DFT results

crystal	symmetry	method	elastic modulus C33 [GPa]	elastic modulus C44 [GPa]	polycrystalline Poisson's ratio ν (Hill average)	polycrystalline longitudinal elastic wave velocity vl [km s⁻¹]	S-wave velocity of the polycrystalline material [km s⁻¹]	Debye temperature from elastic constants [K]
Sn4AuPd2	R-3m	PBEsol	166.5	31.59	0.373	3.723	1.678	202.4